r²SCAN+rVV10 with HSE06 band edges predicts that the La3TaO7(110)/Bi2GeTe4(0001) interface has a valence band offset of La3TaO7 with respect to Bi2GeTe4 of -0.856 eV and a conduction band offset of La3TaO7 with respect to Bi2GeTe4 of 3.73 eV.

r²SCAN+rVV10 with HSE06 band edges gives Zn(0001) on KBr(001) (rock salt structure) a Schottky barrier height for electrons of 2.76 eV.

r²SCAN+rVV10 gives the Sr2GeSe4(100)/t-HfO2(100) interface, coincidence cell 4 a work of separation per unit area of 0.887 J m⁻², a d_min (film–substrate) of 2.47 Å and an interface dipole Δ of -0.684 eV.

DFT-r2SCAN gives a HfB2/AlGaAs2(110) Schottky contact an interfacial energy σ of 1.76 J m⁻².